## Al2O3, recoiling Al atom, corundum structure, bonded to 6 O, 190-atom cell at 0 K, kicked about 3° off [11-20], 29° from pointing at a bonded neighbour, on a line that passes 0.2 Å from the Al atom 4.8 Å ahead, one trajectory after a recoil of 42.8 eV
r²SCAN results
remark: not checked against measurements
stored defect energy after relaxation: 6.00 eV